compound & space group & case & functional & remark & result & experiment \\
\hline
CoMoAs2 & P63/mmc & - & r2SCAN-L & - & V/N 15 Å³/atom & - \\
β-W & - & +2% uniaxial strain along [111] & DFT-r2SCAN & doubtful: the average over energy may be far from the value at the Fermi level itself, and can even change the other way & electronic DOS in a window of about ±0.2 eV centered on the Fermi energy 0.326 states/eV per atom & - \\
AuCuIn$_2$Sn$_4$ & No. 156 & - & PET-MAD-S 1.6 (machine-learned potential) & - & elastic stiffness constant C$_{44}$ 11.92 GPa; isotropic Poisson ratio (VRH) 0.385; polycrystalline longitudinal sound velocity 3.131 km/s; speed of sound (shear waves, polycrystal) 1.356 km/s; Θ$_D$ (elastic) 156.8 K & - \\
Pt & No. 225 & - & vdW-DF-cx & - & electronic DOS in a window of about ±0.2 eV centered on the Fermi energy 1.818 states/eV per atom; average band velocity magnitude at E$_F$ 4.279 10⁵ m/s; G$_H$ 68.71 GPa; aggregate Young's modulus Y (VRH) 190.8 GPa; elastic stiffness constant C$_{11}$ 346.2 GPa; elastic stiffness constant C$_{12}$ 254.9 GPa & shear modulus 61 GPa (fcc, commercial purity), Young's modulus 170 GPa (fcc), C11 346.7 GPa (fcc, 298 K), C12 250.7 GPa (cubic, single crystal) \\
Hg$_4$SnSe$_2$Te$_3$ & No. 166 & - & PET-OMat-S (machine-learned potential) & - & lowest zone-center optical phonon frequency (negative if imaginary) -55.22 1/cm & - \\
CuIn$_2$BiSe$_2$ & No. 119 & - & DFT-r2SCAN & - & mass density 6.332 g/cc; mean NN distance 2.605 Å; unit-cell parameter a 4.401 Å; c-axis lattice parameter 17.88 Å; ⟨d$_{NN}$⟩ (Bi site, 4-fold coordination) 2.849 Å & - \\
Cs$_2$AuBi & No. 63 & - & r2SCAN+D3(BJ) & - & hole effective mass (harmonic mean over directions) 1.328 m0 & - \\
FeZn$_{12}$ & No. 204 & - & PET-OMat-S (machine-learned potential) & - & bulk modulus B 72 GPa & - \\